Formula & Space group & Case & Functional & Remark & Result \\
\hline
La5Sn3 & P63/mcm & - & r2SCAN meta-GGA & doubtful: the average over energy may be far from the value at the Fermi level itself, and can even change the other way & N(E) within ~0.4 eV of E_F 0.901 states/eV per atom \\
W3VS8 & Imm2 & - & PBE+D3(BJ) & - & N(E) within ~0.4 eV of E_F 0.237 states/eV per atom \\
La2CoNi7Zn2 & P-6m2 & +3% biaxial strain in the (0001) plane & r2SCAN meta-GGA & - & N(E) within ~0.4 eV of E_F 0.833 states/eV per atom; spin polarization ratio near the Fermi energy -45.99 %; maximum spin magnetic moment on a single atom 1.720 Bohr magnetons \\
ordered Mg0.5Hg1.5PbS3 & P4/mmm & - & DFT-LDA & doubtful & N(E) within ~0.4 eV of E_F 0.244 states/eV per atom \\
ordered W0.5Mo0.5N & P-6m2 & +2.4% biaxial strain in the (0001) plane & DFT-LDA & - & N(E) within ~0.4 eV of E_F 0.457 states/eV per atom \\
NbWS2Se2 & Pm & - & PBE+D3(BJ) & - & N(E) within ~0.4 eV of E_F 0.380 states/eV per atom \\
ordered TiSnS2.5Se1.5 & Pm & on the lattice of Zr2Sn2S5Se3 & DFT-LDA & - & N(E) within ~0.4 eV of E_F 0.332 states/eV per atom \\
PtSn3P2 & P1 & -1.6% biaxial strain in the (001) plane & DFT (PBE) & - & N(E) within ~0.4 eV of E_F 0.156 states/eV per atom \\